Computed values

PBEsol predicts that a vanadium-on-zirconium substitution in a sheet of ordered Zr₀.₅Ti₀.₅I₂ (substituted fraction x = 1/6) has an EA of 3.78 eV.

PBEsol gives Rb₂PBr₅ (I4mm, #107) a total (electronic + ionic) dielectric constant of 8.8.

revTPSS gives a neutral boron monovacancy in VCaB₄ (P6/mmm, #191) (24-atom simulation cell, with respect to the elemental phases) (remark: doubtful: it includes the strain energy of another functional's geometry) a formation energy E_f of 3.03 eV.

HSE06 gives Pd4Ag5Sn3 (P3m1) a N(E) within ~0.4 eV of EF of 0.289 states/eV per atom.

EAM (force field) gives CuWTi₂ (P4/mmm, #123) (remark: doubtful: it relaxed to a cell whose proportions differ from the given one's by over 8%) an elastic stiffness coefficient c44 of 93.42 GPa, a Poisson's ratio (Hill) of 0.319, an isotropic aggregate VP of 5.238 km/s, a vt (polycrystal) of 2.703 km/s and a ΘD (elastic) of 358.7 K.

PET-OMat-S (machine-learned potential) gives Ti substituting for V (next to 3 Ge and 7 Si) in V2Mo2Ge3Si5 (Amm2) (1 in 6) a substitution energy E_sub of -0.15 eV.

r2SCAN+D3(BJ)-ATM predicts that a neutral Si vacancy (site 3 of 3) in Ti3Nb3Si4 (Amm2) (30-atom cell, from the pure elements) has a formation energy E_f of 3.68 eV.

optB88-vdW gives the (10-10) surface of W6Ag (R-3) (3.4 Å film) a N(E) within ~0.2 eV of EF of 1.016 states/eV per atom.

HISS predicts that a nanosheet of CrCu₂S₄ (P4̄2m, #111) (2-layer slab) has an EA of 4.79 eV.

r2SCAN predicts that Sc8As3PSe4 (R-3m) has a N(E) within ~0.4 eV of EF of 0.409 states/eV per atom.

PBEsol predicts that the (001) surface plane of ZnNaKO₂ (C2/c, #15) (d_slab = 8.9 Å) has an EA of 1.97 eV.

PBEsol predicts that NbTlOF₄ (C2, #5) has a length of lattice vector a of 12.07 Å, a lattice parameter b of 3.975 Å and a unit cell dimension c of 7.770 Å.

LDA gives a nanosheet of WNb₂S₄Se₂ (Cm, #8) (1L nanosheet) (remark: doubtful) a vacuum work function of 6.13 eV.

LAK gives the (001) surface plane of SnLi₂F₆ (P4₂/mnm, #136) (d_slab = 18.4 Å) an ionisation energy of 9.22 eV.

SevenNet-l3i5 (machine-learned potential) predicts that a neutral cobalt monovacancy (site 2 of 6) in Co₈MoNb₃ (Cm, #8) (36-atom simulation cell, with respect to the elemental phases) has a formation energy E_f of 1.40 eV.

MS0 gives a strontium-on-rubidium substitution (12-fold site) in CrRb₃H₆ (Fm3̄m, #225) (substituted fraction x = 1/12) (remark: doubtful) a total spin magnetic moment of the cell of 11 Bohr magnetons.